1. LiAl(PO4)(OH) (P-1), T/K = 600: DFT (r2SCAN) a-axis lattice thermal conductivity of a single 100 nm grain 4.1 W/(m·K), lattice contribution to the thermal conductivity along b within one grain of size 100 nm 4.7 W/(m·K), lattice thermal conductivity along the c axis within a single 100 nm grain 3.7 W/(m·K)
2. Pb2TmSbO6 (R-3), electrons: hybrid DFT (HSE06) Seebeck coefficient α for a doping density of 1e+18/cm³ at 600 K -569 uV/K, Seebeck coefficient α for a doping density of 1e+19/cm³ at 600 K -372 uV/K, Seebeck coefficient α for a doping density of 1e+20/cm³ at 600 K -185 uV/K, Seebeck coefficient α for a doping density of 1e+21/cm³ at 600 K -57 uV/K